| formula | symmetry | case | theory | result |
|---|---|---|---|---|
| trigonal Pt3S2Se4 | No. 164 | uniaxial [11-20] strain of +1.5%, laterally clamped | PBE+D3(BJ) | E(ε) − E(0) 2.607 meV/atom; σ (uniaxial, tension positive) 2.926 GPa |
| Hg2STe | P3m1 | +2% biaxial strain in the (0001) plane, other dimensions held | AM05 | E(ε) − E(0) 7.674 meV/atom; average in-plane normal stress (+ tensile, − compressive) 1.854 GPa |